Simulation summary

* ordered Ba0.8125Sr0.1875 (Amm2, #38): r²SCAN Ba 5d PDOS at E_F (states/eV/Ba atom) 0.33, Sr 4d PDOS at E_F (states/eV/Sr atom) 0.25